At the r²SCAN+rVV10 level, the tantalum sulfide TaS2 (Ama2, No. 40) shows a largest atom-resolved magnetic moment of 0.33 μ_B, a μ_0M of 0.00 T and a lowest energy among non-FM spin configurations, referenced to FM of -12 meV per magnetic atom.
At the HSE06 level, YMnFeO4 (P21/c) shows a largest atom-resolved magnetic moment of 4.01 μ_B, a μ_0M of 0.00 T and a lowest energy among non-FM spin configurations, referenced to FM of -123 meV per magnetic atom.
According to r2SCAN, TlTi4V2O4N4 (P21, No. 4) has a largest atom-resolved magnetic moment of 1.34 μ_B, a μ_0M of 0.00 T and an unsigned degree of spin polarisation at E_F of 0.00 %.
According to r²SCAN+rVV10, Cs2NbI4F2 (I4/mmm) has a largest atom-resolved magnetic moment of 0.39 μ_B, a μ_0M of 0.00 T and a lowest energy among non-FM spin configurations, referenced to FM of -4 meV per magnetic atom.
According to r²SCAN+U, GaCrO4 (Cmcm) has a largest atom-resolved magnetic moment of 0.80 μ_B, a μ_0M of 0.00 T and a lowest energy among non-FM spin configurations, referenced to FM of -2 meV per magnetic atom.
According to r2SCAN, the iron oxide Fe13O20 (P21/c, No. 14) has a largest atom-resolved magnetic moment of 3.70 μ_B, a μ_0M of 0.00 T and a lowest energy among non-FM spin configurations, referenced to FM of -364 meV per magnetic atom.
According to r²SCAN+U+rVV10, V2(BF4)F6 (P1, No. 1) has a largest atom-resolved magnetic moment of 1.48 μ_B, a μ_0M of 0.00 T and a lowest energy among non-FM spin configurations, referenced to FM of -1 meV per magnetic atom.
According to r2SCAN, the cobalt nickel germanide CoNiGe (P63/mmc, No. 194) has a largest atom-resolved magnetic moment of 1.56 μ_B, a μ_0M of 0.00 T, an unsigned degree of spin polarisation at E_F of 0.00 % and a lowest energy among non-FM spin configurations, referenced to FM of -69 meV per magnetic atom.
At the r2SCAN level, the Nb-Co-Al compound Nb2CoAl3 (P4/mmm, No. 123) (remark: the magnetic order is undecided) shows a largest atom-resolved magnetic moment of 0.82 μ_B, a μ_0M of 0.00 T, an unsigned degree of spin polarisation at E_F of 0.00 % and a lowest energy among non-FM spin configurations, referenced to FM of -4 meV per magnetic atom.
According to r2SCAN, UB2C (R-3m) has a largest atom-resolved magnetic moment of 1.78 μ_B, a μ_0M of 0.00 T, an unsigned degree of spin polarisation at E_F of 0.00 % and a lowest energy among non-FM spin configurations, referenced to FM of -26 meV per magnetic atom.
At the r2SCAN level, the gallium titanium oxide Ga4Ti7O16 (R-3m, No. 166) (remark: the magnetic order is undecided) shows a largest atom-resolved magnetic moment of 0.70 μ_B, a μ_0M of 0.00 T, an unsigned degree of spin polarisation at E_F of 0.00 % and a lowest energy among non-FM spin configurations, referenced to FM of -3 meV per magnetic atom.
According to r2SCAN, Sc2Fe2I (P63/mmc) has a largest atom-resolved magnetic moment of 1.54 μ_B, a μ_0M of 0.00 T, an unsigned degree of spin polarisation at E_F of 0.00 % and a lowest energy among non-FM spin configurations, referenced to FM of -5 meV per magnetic atom.
At the r2SCAN level, CoZn (P4/mmm) shows a largest atom-resolved magnetic moment of 1.49 μ_B, a μ_0M of 0.67 T, an unsigned degree of spin polarisation at E_F of 1 % and a lowest energy among non-FM spin configurations, referenced to FM of 27.1 meV per magnetic atom.
At the r2SCAN level, the iron gallium boride Fe2GaB (P-6m2, No. 187) shows a largest atom-resolved magnetic moment of 2.20 μ_B, a μ_0M of 1.10 T, an unsigned degree of spin polarisation at E_F of 13 % and a lowest energy among non-FM spin configurations, referenced to FM of 15 meV per magnetic atom.
At the r2SCAN level, the Ti-Tc-Fe compound Ti2TcFe (P4/mmm, No. 123) shows a largest atom-resolved magnetic moment of 1.83 μ_B, a μ_0M of 0.14 T, an unsigned degree of spin polarisation at E_F of 38 % and a lowest energy among non-FM spin configurations, referenced to FM of 48 meV per magnetic atom.
According to r2SCAN, the manganese iron germanide Mn2FeGe (F-43m, No. 216) has a largest atom-resolved magnetic moment of 3.26 μ_B, a μ_0M of 0.00 T, an unsigned degree of spin polarisation at E_F of 0.00 % and a lowest energy among non-FM spin configurations, referenced to FM of -149 meV per magnetic atom.
At the r2SCAN level, MnCo3Si4 (R3) shows a largest atom-resolved magnetic moment of 0.60 μ_B, a μ_0M of 0.27 T, an unsigned degree of spin polarisation at E_F of 40 % and a lowest energy among non-FM spin configurations, referenced to FM of 27 meV per magnetic atom.
According to r2SCAN, the strontium manganese iron nitride Sr8Mn2FeN8 (C2/m, No. 12) (remark: the magnetic order is undecided) has a largest atom-resolved magnetic moment of 2.49 μ_B, a μ_0M of 0.00 T, an unsigned degree of spin polarisation at E_F of 100 % and a lowest energy among non-FM spin configurations, referenced to FM of -5 meV per magnetic atom.
At the HSE06 level, Sr9Pb3Ir8O36 (R32) (remark: the magnetic order is undecided) shows a largest atom-resolved magnetic moment of 1.10 μ_B, a μ_0M of 0.00 T and a lowest energy among non-FM spin configurations, referenced to FM of -70 meV per magnetic atom.
According to r2SCAN, Y6Cu16Al7 (Fm-3m) (remark: the magnetic order is undecided) has a largest atom-resolved magnetic moment of 0.03 μ_B, a μ_0M of 0.02 T and an unsigned degree of spin polarisation at E_F of 5 %.
According to r2SCAN, the zirconium antimonide ZrSb (Cmcm, No. 63) (remark: the magnetic order is undecided) has a largest atom-resolved magnetic moment of 0.29 μ_B, a μ_0M of 0.11 T, an unsigned degree of spin polarisation at E_F of 41 % and a lowest energy among non-FM spin configurations, referenced to FM of 2 meV per magnetic atom.
At the r²SCAN+U+rVV10 level, the barium lanthanum nickel oxide BaLa2NiO5 (P-421m, No. 113) shows a largest atom-resolved magnetic moment of 1.60 μ_B, a μ_0M of 0.00 T and a lowest energy among non-FM spin configurations, referenced to FM of -128.6 meV per magnetic atom.
At the r²SCAN0 level, the strontium copper zirconium oxide Sr16CuZr7O32 (P2/m, No. 10) (remark: the magnetic order is undecided) shows a largest atom-resolved magnetic moment of 0.78 μ_B and a μ_0M of 0.01 T.
According to r2SCAN, the Ti-Mo-Co compound Ti4Mo3Co (R-3m, No. 166) has a largest atom-resolved magnetic moment of 0.80 μ_B, a μ_0M of 0.00 T, an unsigned degree of spin polarisation at E_F of 0.00 % and a lowest energy among non-FM spin configurations, referenced to FM of -4 meV per magnetic atom.
According to r2SCAN, Cu4CoI5 (P1) (remark: the magnetic order is undecided) has a largest atom-resolved magnetic moment of 1.84 μ_B, a μ_0M of 0.09 T and a lowest energy among non-FM spin configurations, referenced to FM of 0.0 meV per magnetic atom.
At the r2SCAN level, VO2 (Pbca) shows a largest atom-resolved magnetic moment of 0.81 μ_B, a μ_0M of 0.38 T and a lowest energy among non-FM spin configurations, referenced to FM of 24.7 meV per magnetic atom.
At the r²SCAN+rVV10 level, Co2GeSe (Pmc21) (remark: the magnetic order is undecided) shows a largest atom-resolved magnetic moment of 1.27 μ_B, a μ_0M of 0.02 T, an unsigned degree of spin polarisation at E_F of 26 % and a lowest energy among non-FM spin configurations, referenced to FM of -37 meV per magnetic atom.
At the r2SCAN level, the lanthanum scandium germanide LaSc3Ge2 (P4/nmm, No. 129) shows a largest atom-resolved magnetic moment of 0.30 μ_B, a μ_0M of 0.16 T, an unsigned degree of spin polarisation at E_F of 78 % and a lowest energy among non-FM spin configurations, referenced to FM of 4 meV per magnetic atom.
At the r2SCAN level, Ru3O3F8 (P4/mcc) shows a largest atom-resolved magnetic moment of 1.17 μ_B, a μ_0M of 0.00 T and a lowest energy among non-FM spin configurations, referenced to FM of -149 meV per magnetic atom.
At the r2SCAN level, the bismuth ruthenium niobium oxide Bi3RuNb12O36 (Pm, No. 6) (remark: the magnetic order is undecided) shows a largest atom-resolved magnetic moment of 3.36 μ_B, a μ_0M of 0.09 T and a lowest energy among non-FM spin configurations, referenced to FM of 0.0 meV per magnetic atom.
According to r²SCAN+U, the zinc vanadium oxide ZnV3O8 (Ima2, No. 46) (remark: the magnetic order is undecided) has a largest atom-resolved magnetic moment of 0.70 μ_B, a μ_0M of 0.08 T and a lowest energy among non-FM spin configurations, referenced to FM of 0.0 meV per magnetic atom.
At the r2SCAN level, CsSrMnCrN4 (Pbcm, No. 57) (remark: the magnetic order is undecided) shows a largest atom-resolved magnetic moment of 1.03 μ_B, a μ_0M of 0.03 T and an unsigned degree of spin polarisation at E_F of 48 %.